Simulation summary

Q: What does CHGNet 0.3.0 (machine-learned potential) give for ZnMn2Se4 (space group Fd-3m) (-1.5% biaxial strain in the (001) plane)?
A: The atomic volume is 22 Å³ per atom.

Q: What does DFT-PBE give for CuAl₃ (space group P-3m1)?
A: The atomic volume is 15 Å³ per atom.